[RPBE//r2SCAN+rVV10] (111) surface of germanium with every outermost atom terminated by a single hydrogen atom, etch step (*Ge)SiH2Cl + HCl(g) → *GeH + SiH2Cl2(g) (HCl breaking the last Si-Ge back bond), 1.25 nm² cell (remark: not checked against measurements): E_ads of the reactant (negative if bound) = 0.02 eV, reaction energy from separated reactants to separated products = -0.73 eV, energy change on forming the adsorbed products from the separated reactants = -0.54 eV, desorption energy of the gas-phase product = -0.19 eV
[HSE06-D3(BJ)//r2SCAN+rVV10 with a ωB97M-V cluster correction] α-cristobalite SiO2(101) surface with 4.9 single silanol groups/nm², reaction O-SiH3* + tBuOH → O-SiH2(OtBu)* + H2 (co-reactant's ligand exchange; following O-H* + SiH3(NiPr2) → O-SiH3* + HNiPr2; the grafted Si is bonded to one O of the surface), 1.63 nm² cell (remark: not checked against measurements): E_ads before reaction (negative = bound) = -0.95 eV, reaction energy from separated reactants to separated products = -1.34 eV, pre-desorption reaction energy E_rxn (vs. separated reactants) = -1.39 eV, desorption energy of the gas-phase product = 0.05 eV
[RPBE//r2SCAN+rVV10] clean Si(001)-(2×1) surface, reaction GeH3SiH3(g) → GeH2SiH3* + H* (dissociative adsorption) at neighbouring atoms of two dimers in one row (bare Si and bare Si), 2.36 nm² cell (remark: not checked against measurements): E_ads before reaction (negative = bound) = 0.06 eV, reaction energy relative to the separated reactants = -1.50 eV, reaction energy referenced to the separated reactants, for the most favourable site found = -1.45 eV
[r2SCAN+rVV10] Si3N4 (amorphous, surface NH2: 4.3 nm⁻², surface NH: 4.3 nm⁻²), etch step (*N)2SiF2 + HF(g) → (*N)SiF3 + *NH (HF breaking the Si-N back bond; once the site has reacted with 1 HF), at the Si that starts bonded to F at 1.59, F at 1.61, N at 1.73 and N at 1.75 Å, whose 1.73 Å bond breaks, 1.16 nm² cell (remark: not checked against measurements; a proton is already shared or passed in the adsorbed state; one patch of a glass that a learned potential made; one site of one small amorphous model; the surface is metastable, as it has a lower form): E_ads of the reactant (negative if bound) = -0.74 eV